{"formula": "CoNiAsP", "sg": "Pmm2", "xc": "GGA-PBE", "remark": "doubtful: the cell and its end members may not have kept one structure", "mixing enthalpy with respect to Pmma CoNiAs2 and Pmma CoNiP2 [meV atom⁻¹]": 16.18}